Formula  Symmetry  Case  Functional  Remark  Result
Ti5RuFe4  P4/mmm  -  HSE06  -  density of states within about 0.2 eV of the Fermi level 0.140 states/eV per atom
ZrWSi  Pnma  (100) surface, 10.4 Å film  LDA  -  density of states within about 0.2 eV of the Fermi level 0.677 states/eV per atom
Al2Au2Y  I4/mmm  (100) facet, d_slab = 10.2 Å  LDA  doubtful  density of states within about 0.2 eV of the Fermi level 0.602 states/eV per atom
Ge3Se4  C2/m  (110) facet, d_slab = 3.6 Å  HSE06  doubtful  density of states within about 0.2 eV of the Fermi level 0.343 states/eV per atom
SnMn  P6/mmm  (10-10) facet, d_slab = 16.9 Å  HISS  -  density of states within about 0.2 eV of the Fermi level 0.303 states/eV per atom; spin polarisation near the Fermi level -15.36 %; largest spin moment on one atom 4.309 μB
Rh2SrSiAs  I4mm  (100) facet, d_slab = 4.1 Å  r2SCAN  doubtful  density of states within about 0.2 eV of the Fermi level 0.481 states/eV per atom
InAu2Y  P6_3/mmc  (11-20) facet, d_slab = 9.4 Å  r2SCAN  -  density of states within about 0.2 eV of the Fermi level 0.591 states/eV per atom
Ga4NP2As  P3m1  -  r²SCAN+D3(BJ)+SOC  -  density of states within about 0.2 eV of the Fermi level 0.048 states/eV per atom